Calculated properties

Formula; Method; Remark; Result
largely disordered CaMo on amorphous ZrO2 with 2 O/nm² between them; r²SCAN with HSE06 band edges; "a learned potential made the glass; doubtful"; hole injection barrier 4.392 eV
TiSi contact to Si(111), with Pt segregation; r²SCAN with HSE06 band edges; this method failed its lab check; "electron injection barrier 0.46 eV; hole injection barrier 0.66 eV"
Nb4N5 contact to diamond(111); r²SCAN with HSE06 band edges; this method failed its lab check; "electron injection barrier 4.14 eV; hole injection barrier 1.16 eV"
Pmn21 Cu2ZnSiS4(110) on P-3m1 Er2O2Se(01-11); r²SCAN+rVV10; -; "work of separation W_sep 0.67 J/m^2; minimum atom–atom distance between film and substrate 1.99 Å; interface dipole (ID) 0.70 eV"